[r2SCAN+rVV10] Rb2VBrCl6 in C2: d_NN(V–Cl) = 2.31 Å, d_NN(Br–Cl) = 2.42 Å, d_NN(Rb–Cl) = 3.29 Å
[r2SCAN+U] FeLaMgO6Sn in Pc: d_NN(Fe–O) = 1.98 Å, d_NN(Sn–O) = 2.04 Å, d_NN(Mg–O) = 2.14 Å, d_NN(La–O) = 2.33 Å
[r2SCAN+rVV10] AgCa2Sb2 in C2/m: d_NN(Ag–Sb) = 2.76 Å, d_NN(Ca–Sb) = 3.08 Å, d_NN(Ca–Ag) = 3.14 Å
[r2SCAN] Ba2Ge2Ir in C2/m: d_NN(Ir–Ge) = 2.44 Å, d_NN(Ba–Ge) = 3.25 Å
[r2SCAN+rVV10] GdSbAt6 in C2: d_NN(Sb–At) = 3.11 Å, d_NN(Gd–At) = 3.14 Å
[r2SCAN+rVV10] Cs4Ge3Br10 in I4/mmm: d_NN(Ge–Br) = 2.74 Å, d_NN(Cs–Br) = 3.58 Å
[r2SCAN+rVV10] Br3Fr4H in Cmmm: d_NN(Fr–H) = 3.41 Å, d_NN(Fr–Br) = 3.60 Å
[r2SCAN+rVV10] La4SbSe2Sn in P2/m: d_NN(La–Se) = 3.13 Å, d_NN(La–Sn) = 3.18 Å, d_NN(La–Sb) = 3.20 Å
[r2SCAN] Co8Fe in I4/mmm: nearest-neighbour Co–Co distance = 2.44 Å, d_NN(Fe–Co) = 2.51 Å
[r2SCAN+rVV10] I2NpO2Pr in P4mm: d_NN(Np–O) = 2.36 Å, d_NN(Pr–O) = 2.36 Å, d_NN(Np–I) = 3.39 Å, d_NN(Pr–I) = 3.43 Å
[r2SCAN] BiBrMoO4 in C2/m: d_NN(Mo–O) = 1.74 Å, d_NN(Bi–O) = 2.24 Å, d_NN(Bi–Br) = 2.77 Å
[r2SCAN] LuPdAl in P-62m: d_NN(Pd–Al) = 2.60 Å, d_NN(Lu–Pd) = 2.89 Å